First-principles data

antiparallel PtS2 homobilayer switching from AbC AcB to AbC BaC stacking by interlayer sliding, under +4% biaxial strain, stacking listed bottom to top, anions in uppercase by optB86b-vdW (remark: the same calculation in r2SCAN+rVV10 missed its lab check; sensitive to the choice of valence shells) => domain wall width w_shear (FK model) 3.03 nm
parallel-stacked bilayer H-MoTe2 sliding from AbA BcB to AbA CaC, compressed along the stacking direction at 2 GPa, stacking written bottom first, anions in caps by optB86b-vdW (remark: the same calculation in r2SCAN+rVV10 missed its lab check; sensitive to the choice of valence shells) => domain wall width w_shear (FK model) 2.41 nm
a parallel bilayer of WS2 sliding from AbA BcB to AbA CaC stacking, at -2% biaxial strain, sites lettered from the bottom, anions in capitals by optB86b-vdW (remark: the same calculation in r2SCAN+rVV10 missed its lab check; sensitive to the choice of valence shells) => domain wall width w_shear (FK model) 4.68 nm
α-In2Se3 homobilayer (both tetrahedrally coordinated sides at the outer surfaces) switching from AbBcA BaCcB to AbBcA CbAaC by interlayer sliding, under -1% biaxial strain, stacking listed bottom to top, anions in uppercase by rev-vdW-DF2 (remark: the same calculation in r2SCAN+rVV10 missed its lab check; a layer's own planes slip at some shifts, so it may keep its form only by symmetry; sensitive to the choice of valence shells) => domain wall width w_shear (FK model) 3.30 nm
R-type MoSe2 homobilayer switching from AbA BcB to AbA CaC stacking by interlayer sliding, compressed along the stacking direction at 1 GPa, stacking written bottom first, anions in caps by LDA (remark: the same calculation in r2SCAN+rVV10 missed its lab check) => domain wall width w_shear (FK model) 2.94 nm
a parallel bilayer of MoS2 sliding from AbA BcB to AbA CaC stacking, under a vertical pressure of 4 GPa, sites lettered from the bottom, anions in capitals by r²SCAN+rVV10 (remark: this method missed its lab check) => domain wall width w_shear (FK model) 2.62 nm
a parallel bilayer of BN sliding from Ab Bc to Ab Ca stacking, at -1% biaxial strain, sites lettered from the bottom, anions in capitals by r²SCAN+rVV10 (remark: this method missed its lab check) => domain wall width w_shear (FK model) 6.94 nm
antiparallel SnS2 homobilayer switching from AbC AcB to AbC BaC stacking by interlayer sliding, anion positions in capital letters, lowest atomic plane first by LDA (remark: the same calculation in r2SCAN+rVV10 missed its lab check) => domain wall width w_shear (FK model) 3.21 nm
parallel InSe homobilayer undergoing a sliding-induced stacking transition from AbbA BccB to AbbA CaaC, under -4% biaxial strain, stacking listed bottom to top, anions in uppercase by optB86b-vdW (remark: the same calculation in r2SCAN+rVV10 missed its lab check; sensitive to the choice of valence shells) => domain wall width w_shear (FK model) 3.81 nm
antiparallel HfSe2 homobilayer switching from AbC AcB to AbC BaC stacking by interlayer sliding, compressed along the stacking direction at 2 GPa, stacking written bottom first, anions in caps by r²SCAN+rVV10 (remark: this method missed its lab check) => domain wall width w_shear (FK model) 3.37 nm
R-type WSe2 homobilayer switching from AbA BcB to AbA CaC stacking by interlayer sliding, under +1% biaxial strain, stacking listed bottom to top, anions in uppercase by optB86b-vdW (remark: the same calculation in r2SCAN+rVV10 missed its lab check; sensitive to the choice of valence shells) => domain wall width w_shear (FK model) 3.99 nm
antiparallel ZrSe2 homobilayer switching from AbC AcB to AbC BaC stacking by interlayer sliding, compressed along the stacking direction at 1 GPa, stacking written bottom first, anions in caps by optB86b-vdW (remark: the same calculation in r2SCAN+rVV10 missed its lab check; sensitive to the choice of valence shells) => domain wall width w_shear (FK model) 3.61 nm